First-principles data

| Compound | Symmetry | Theory | B0 [GPa] |
|---|---|---|---|
| Ca1 F6 Mg1 Rb2 | Fm-3m | PET-MAD-S 1.6 (machine-learned potential) | 64 |
| Co2 Ni1 | Fd-3m | MACE-MPA-0 (machine-learned potential) | 211 |